Simulation summary

Within DFT (r2SCAN), La on Hf's site next to Si on Hf's site in monoclinic HfO2 (P21/c) (charge -1, atom: Si with 4 O at 1.63 to 1.70 Å, part of the defect) is found to have a Bader charge of Si (ground state) of 3.17 e.

Within r2SCAN on r2SCAN+rVV10 geometries, a Si atom (in a molecule with no bond to the surface; bonded to N and 3 C) of intact adsorbed SiMe3(NEt2) on hydroxylated α-Al2O3(0001), with 15.3 bridging OH per nm² (coverage 0.73 per nm²) is found to have a Bader charge of Si (ground state) of 2.86 e, a Bader charge of Si (with the core hole, counting its charge) of 2.09 e and an adsorbate's gain of Bader electrons with the core hole (which overstates the charge transfer) of 0.06.

Within r2SCAN on r2SCAN+rVV10 geometries, a surface Si atom (bonded to 3 C, and to N of the adsorbate; level with the adsorbate-free surface's top heavy atom; one of 3 alike) beside intact adsorbed Hf(NMe2)4 on unterminated 4H-SiC(11-20) surface (coverage 0.93 × 10¹⁴ cm⁻²) (remark: partly dissociated, with a bond stretched by over 18%) is found to have a Bader charge of Si (ground state) of 2.81 e, a Bader charge of Si (with the core hole, counting its charge) of 1.98 e and a range of the initial-state Si 2p3/2 shifts over the like atoms (highest less lowest) of 0.33 eV.

A surface Si atom (bonded to 4 O, and to O of the adsorbate; 1.5 Å below the adsorbate-free surface's top heavy atom) beside intact adsorbed O3 on dried a-SiO2 slab with a free OH coverage of 1.4 nm⁻² and strained Si exposed at the surface (coverage 0.69 × 10¹⁴ cm⁻²) was studied in r2SCAN on r2SCAN+rVV10 geometries (remark: one small patch, and a learned potential made the glass; the surface is metastable, as it has a lower form; less sure, as electrons probably drifted into a level that the hole pulls down), where its Bader charge of Si (with the core hole, counting its charge) equals 3.38 e.

Within DFT (r2SCAN), the C–Si complex (C_B–Si_B) in BN (boron nitride) (F-43m) (charge 0, atom: Si with 4 N at 1.69 to 1.77 Å and 1 C at 1.87 Å, part of the defect) is found to have a Bader charge of Si (ground state) of 3.08 e.

A surface Si atom (bonded to 3 Si, and to Cl of the adsorbate; 0.4 Å below the adsorbate-free surface's top heavy atom) beside reacted MoO2Cl2 (split into ClMoO2 (on Si) and Cl (on Si)) on bare Si(100) p(2×2) surface with tilted dimers (coverage 0.85 × 10¹⁴ cm⁻²) was studied in r2SCAN on r2SCAN+rVV10 geometries (remark: other products may be lower), where its Bader charge of Si (ground state) equals 0.55 e and its Bader charge of Si (with the core hole, counting its charge) equals -0.59 e.

Within DFT (r2SCAN), the Mg–Si complex (Mg_Si–Si_N) in beta-silicon nitride (P63/m) (charge +1, on the N site with 3 Si at 1.73 Å, atom: Si with 3 N at 1.88 to 2.02 Å, part of the defect) is found to have a Bader charge of Si (ground state) of 1.52 e and a change in the Bader charge of Si (from the perfect crystal) of -1.56 e.

Within r2SCAN on r2SCAN+rVV10 geometries, a Si atom (in HISi; bonded to H and I, and to 2 O of the surface) of reacted SiH2I2 (split into H3IO2Si (with H2O2 from the slab, with no bond to the surface), H (on Ge) and I (on Ge)) on Ge(100)-(2×1), with one OH and one H on each dimer, and every OH on the same side of the row (coverage 0.78 per nm²) (remark: other products may be lower) is found to have a Bader charge of Si (ground state) of 2.83 e, a Bader charge of Si (with the core hole, counting its charge) of 2.32 e and an adsorbate's gain of Bader electrons with the core hole (which overstates the charge transfer) of 0.43.

Within DFT (r2SCAN), the Si–Y complex (Si_Zr–Y_Zr) in baddeleyite (zirconia) (charge -1, atom: Si with 4 O at 1.64 to 1.70 Å, part of the defect) is found to have a Bader charge of Si (ground state) of 3.15 e.

Within DFT (r2SCAN), the N–Si complex (N_O–Si_Hf) in HfSiO4 (hafnium silicate) (I41/amd) (charge state +1) is found to have a Bader charge of Si (one atom 1.4 Å from the defect's centre) of 3.19 e, a Bader charge of O (one atom 2.0 Å from the defect's centre) of -1.07 e, a Bader charge of O (one atom 2.1 Å from the defect's centre) of -1.56 e, a Bader charge of Si (one atom 2.2 Å from the defect's centre) of 3.14 e, a Bader charge of O (mean over 2 atoms 2.3 Å from the defect's centre) of -1.57 e and a Bader charge of O (one atom 2.8 Å from the defect's centre, the lower in value of 2 sorts there) of -1.58 e.